cubic ordered InAs0.25P0.75 (P-43m, no. 215) | GFN1-xTB (tight binding) | cell volume per atom: 26.9 Å³/atom
trigonal In4Ga2P3As3 (P3m1, no. 156) | BLYP+D3(BJ) | formation energy per atom: -0.25 eV atom⁻¹
monoclinic WMo6 (C2/m, no. 12) | PET-MAD-S 1.6 (machine-learned potential) (remark: without LO-TO splitting) | highest optical phonon frequency at Γ: 215 cm⁻¹
rhombohedral AgBiO2 (R-3m, no. 166) | MACE-MPA-0 (machine-learned potential) | Voigt–Reuss–Hill shear modulus: 16.61 GPa | polycrystalline Young's modulus (Hill): 46.47 GPa | C11: 103.3 GPa | C12: 48.05 GPa | C13: 60.21 GPa | C33: 168.1 GPa
orthorhombic ordered Hf0.5Ti0.5Si2 (F222, no. 22), neutral Ti-on-Hf antisite defect (Ti(Hf)), 36-atom cell, μi = μi(pure element) | GGA-PBE (remark: doubtful: it includes the strain energy of another functional's geometry) | ΔEf: -0.18 eV
rhombohedral TiNbC2 (R-3m, no. 166) | r²SCAN | unit cell dimension a: 3.122 Å | cell parameter along the c axis: 15.25 Å
monoclinic BiSbSe2Te (C2/m, no. 12) | SevenNet-0+D3(BJ) (machine-learned potential) | wavenumber of the lowest-lying optical phonon at the Brillouin zone centre (negative if imaginary): 30.01 cm⁻¹
tetragonal rubidium tetrachloroplatinate (Rb2PtCl4) (P4/mmm, no. 123), substitutional Pd impurity at the Pt site (Pd(Pt)), substituted fraction x = 1/4 | HSEsol | computed largest energy gap near the Fermi level: 3.025 eV | computed HOMO-LUMO gap: 3.025 eV
CsCl-type MgLa(110), 14.0 Å thick layer | GGA-PBE | surface energy γ: 0.80 J/m²
KO3Cl, (010)-cut slab, slab thickness of about 11 Å | DFT-LDA | IP: 6.85 eV
monoclinic Sc2Nb2BC (Cm, no. 8), substitutional S impurity at the C site (S(C)) (next to 4 Nb and 2 Sc), substituted fraction x = 1/4 | GGA-PBEsol (remark: doubtful: it includes the strain energy of another functional's geometry) | ΔE_sub: -1.68 eV
AgAl3 (C2/m), (001) surface, 5.0 Å film | GGA-PBE | mean nearest-neighbour distance: 2.654 Å | separation of the film's two opposite outermost atomic planes: 2.885 Å | separation of the closest pair of atoms: 2.612 Å
trigonal Ga6P5As (P3m1, no. 156), neutral O interstitial (O(i)), 36-atom cell, μi = μi(pure element) | GGA-PBEsol | ΔEf: -1.24 eV
ε-AuSn2(001), 5.9 Å thick layer | GGA-PBEsol | mean nearest-neighbour distance: 2.669 Å | separation of the film's two opposite outermost atomic planes: 2.963 Å | separation of the closest pair of atoms: 2.661 Å
rhombohedral InAlO3 (R32, no. 155), neutral In-on-Al antisite defect (In(Al)), 40-atom supercell | PBEsol+D3 | computed largest energy gap near the Fermi level: 2.129 eV | computed HOMO-LUMO gap: 2.129 eV
orthorhombic Cs3VCr2F12 (Amm2, no. 38) | GGA-PBEsol | formation energy per atom: -2.80 eV atom⁻¹
Sr2SbPSe6, ultrathin sheet | PBE+D3 (remark: doubtful) | IP: 6.37 eV
orthorhombic ordered In0.5Ga0.5Te (I222, no. 23) | GGA-PBEsol | formation energy per atom: -0.22 eV atom⁻¹
alpha-quartz germania(0001), 9.5 Å thick layer | PBE+D3(BJ) (remark: doubtful: it includes the strain energy of another functional's geometry) | surface energy γ: 1.00 J/m²
Ta3CrTe8, ultrathin sheet | DFT-LDA (remark: not the ground state) | mean nearest-neighbour distance: 2.669 Å | vertical height h between the lowest and highest atoms: 3.934 Å | unit cell dimension a: 3.542 Å | b lattice parameter: 12.26 Å | avg. distance from Te to its 3 NNs: 2.739 Å
orthorhombic Ni2CuSn(001) (Cmcm, no. 63), 4.3 Å thick layer | GGA-PBE | workfunction: 4.52 eV
cubic ordered CdTe0.75Se0.25 (P-43m, no. 215) | r²SCAN | mixing enthalpy with respect to F-43m CdTe and F-43m CdSe: 10.66 meV per atom
cubic GeNiSi (F-43m, no. 216) | GGA-PBE | formation energy per atom: -0.17 eV atom⁻¹
monoclinic PdTiMoS6 (Cm, no. 8), substitutional Sb impurity at the S site (Sb(S)) (site 1 of 6), substituted fraction x = 1/30 | PBE+D3(BJ) | ΔE_sub: 0.83 eV